Calculated properties

We ran RPBE on the (010) face of Ni4SiY in Cmmm, #65 and found that its sulfur adsorption energy calculated with the RPBE functional is -2.16 eV. We ran RPBE on the (001) surface of Pd4CuGaP in P4/mmm and found that its sulfur adsorption energy calculated with the RPBE functional is -0.51 eV. We ran RPBE on the (001) face of Cu2Ge2Pr in I4/mmm, #139 (slab: large) and found that its sulfur adsorption energy calculated with the RPBE functional is -1.85 eV. When CaIn6Pd6 in Immm, #71 is calculated with RPBE (remark: −1.56 eV on another face), the sulfur adsorption energy calculated with the RPBE functional is -1.353 eV. We ran RPBE on Ni12P7Y2 in P-6, #174 (remark: −1.65 eV on another face) and found that its sulfur adsorption energy calculated with the RPBE functional is -1.90 eV. When the (010) face of Cu3La in Cmcm, #63 (slab: large) is calculated with RPBE, the sulfur adsorption energy calculated with the RPBE functional is -2.448 eV. We ran RPBE on the (110) face of As2CuGe in I-42d, #122 (slab: large) and found that its sulfur adsorption energy calculated with the RPBE functional is -0.19 eV. When the (100) face of copper(I) arsenide (Cu3As) in Pmmn, #59 (slab: large) is calculated with RPBE, the sulfur adsorption energy calculated with the RPBE functional is -0.83 eV. We ran RPBE on the (310) surface of AgAu2InSb2 in Cmcm (remark: relaxed again to a volume 8% larger than its try's) and found that its sulfur adsorption energy calculated with the RPBE functional is -0.09 eV. We ran RPBE on Mo2Tc3Ti3 in Immm, #71 (remark: −2.76 eV and −3.00 eV on other faces) and found that its sulfur adsorption energy calculated with the RPBE functional is -2.78 eV. We ran RPBE on the (101) face of InPdSr in Pnma, #62 and found that its sulfur adsorption energy calculated with the RPBE functional is -1.85 eV. We ran RPBE on the (010) surface of YPd2In2 in P21/m (slab: large) and found that its sulfur adsorption energy calculated with the RPBE functional is -2.322 eV. We ran RPBE on the (101) face of tetragonal CuO4Rh2 (slab: large) (remark: relaxed again into space group Fd-3m) and found that its sulfur adsorption energy calculated with the RPBE functional is -0.41 eV. We ran RPBE on the (112) face of AgBaBiCuSb in P4/nmm, #129 (slab: large) (remark: relaxed again to a volume 8% larger than its try's) and found that its sulfur adsorption energy calculated with the RPBE functional is -0.87 eV. When the (100) face of epsilon1-tricopper germanide (slab: large) is calculated with RPBE, the sulfur adsorption energy calculated with the RPBE functional is -0.71 eV. We ran RPBE on the (20-1) face of Cu2NdSn2 in C2/m, #12 (slab: large) and found that its sulfur adsorption energy calculated with the RPBE functional is -2.26 eV. We ran RPBE on the (010) face of Ga2NiSm in Cmmm, #65 and found that its sulfur adsorption energy calculated with the RPBE functional is -2.14 eV. When the (112) face of Ge3La2MgRh4 in P-4m2, #115 (slab: large) is calculated with RPBE, the sulfur adsorption energy calculated with the RPBE functional is -1.803 eV. We ran RPBE on the (11-20) surface of kotulskite (PdTe) in P63/mmc (slab: large) and found that its sulfur adsorption energy calculated with the RPBE functional is 0.215 eV. We ran RPBE on TiIrSi in Pnma (remark: −2.44 eV on another face) and found that its sulfur adsorption energy calculated with the RPBE functional is -1.95 eV. We ran RPBE on the (010) surface of YNiGe2 in Cmcm (slab: large) and found that its sulfur adsorption energy calculated with the RPBE functional is -1.78 eV. We ran RPBE on the (101) face of orthorhombic triiron boride (slab: large) and found that its sulfur adsorption energy calculated with the RPBE functional is -2.52 eV. When the (001) face of CoZr3 in Cmcm, #63 (slab: large) is calculated with RPBE, the sulfur adsorption energy calculated with the RPBE functional is -3.061 eV. We ran RPBE on InPt in C2/m, #12 (remark: −0.46 eV on another face) and found that its sulfur adsorption energy calculated with the RPBE functional is -0.828 eV.